Calculated properties

Mg₃O₄Zn (space group Pm3̄m, No. 221) was studied in PBEsol (remark: without LO-TO splitting), where its ω_max(Γ) equals 517 cm-1.